First-principles data

When Pm-3m NbIr3(110) on P63/mmc CuScO2(11-20) is calculated with r²SCAN+rVV10 with HSE06 band edges (remark: this method failed a lab check: a barrier's change between two metals on one substrate), the Schottky barrier to the conduction band is 1.75 eV and the Schottky barrier to the valence band is 1.91 eV.

When Pt dopant on the interfacial Ti site of the TiSi(001)/Si(111) contact (1.95×10¹⁴ cm⁻²) is calculated with HSE06 (remark: another sort of site lies lower; an idealized interface; the same calculation in r2SCAN failed its lab check), the electron Schottky barrier height is 0.80 eV and the ΦBp is 0.35 eV.

When the O-terminated diamond(110)/IrSn2 interface is calculated with r²SCAN with HSE06 band edges (remark: this method failed its lab check), the Schottky barrier to the conduction band is 3.66 eV and the Schottky barrier to the valence band is 1.64 eV.

When Pb(111)/BP(110) is calculated with r²SCAN+rVV10 with HSE06 band edges, the Schottky barrier to the conduction band is 1.30 eV.

When the Ga2AsP(001)/PdTe2 interface is calculated with r²SCAN with HSE06 band edges (remark: this method failed its lab check), the Schottky barrier to the conduction band is 1.10 eV and the Schottky barrier to the valence band is 0.71 eV.

We ran r²SCAN on Te substituting for Si at the Ti5Si3(10-11)/Si(001) interface (1.69×10¹⁴ cm⁻²) (remark: a lone dopant may differ; an idealized interface; this method failed its lab check) and found that its electron Schottky barrier height is 0.17 eV and its ΦBp is 0.61 eV.

When CoAl(110)/ZnO(11−20) is calculated with r²SCAN+rVV10 with HSE06 band edges, the Schottky barrier to the conduction band is 0.10 eV.

When Pm-3m TbMg(100) on Fm-3m GeTe(100) is calculated with r²SCAN+rVV10 with HSE06 band edges (remark: this method failed a lab check: a barrier's change between two metals on one substrate; 4f levels left out), the Schottky barrier to the conduction band is 0.38 eV and the Schottky barrier to the valence band is -0.10 eV.

We ran r²SCAN with HSE06 band edges on the ZnTe(001)/Hf3Si2 interface (remark: this method failed a lab check: a barrier's change between two contacts on one III–V crystal; this method failed a lab check: a barrier's change between two nitrides or other such compounds on Si or Ge) and found that its Schottky barrier to the conduction band is 1.49 eV and its Schottky barrier to the valence band is 0.47 eV.

We ran r²SCAN+rVV10 with HSE06 band edges on the MoP(10-11)/CuAlS2(101) contact (remark: this method failed a lab check: a barrier's change between two metals on one substrate) and found that its Schottky barrier to the conduction band is 1.81 eV and its Schottky barrier to the valence band is 1.32 eV.

When the GaSb(001)/WB interface is calculated with r²SCAN with HSE06 band edges (remark: this method failed its lab check), the Schottky barrier to the conduction band is 0.31 eV and the Schottky barrier to the valence band is 0.23 eV.

When the Si(110)/MnCoSi interface is calculated with r²SCAN with HSE06 band edges (remark: this method failed its lab check), the Schottky barrier to the conduction band is 0.31 eV and the Schottky barrier to the valence band is 0.81 eV.

We ran r²SCAN with HSE06 band edges on the 4H-SiC(0001)/TiCu2Al interface (remark: this method failed its lab check) and found that its Schottky barrier to the conduction band is 1.29 eV and its Schottky barrier to the valence band is 1.85 eV.

When the Ga2AsP(110)/HfRh3 interface is calculated with r²SCAN with HSE06 band edges (remark: this method failed its lab check), the Schottky barrier to the conduction band is 0.92 eV and the Schottky barrier to the valence band is 0.89 eV.

We ran r²SCAN with HSE06 band edges on the c-BN(110)/V4As3 interface (remark: this method failed its lab check) and found that its Schottky barrier to the conduction band is 3.03 eV and its Schottky barrier to the valence band is 2.76 eV.

When the AlGaN2(0001)/OsO2 interface is calculated with r²SCAN with HSE06 band edges (remark: this method failed its lab check), the Schottky barrier to the conduction band is 1.73 eV and the Schottky barrier to the valence band is 2.45 eV.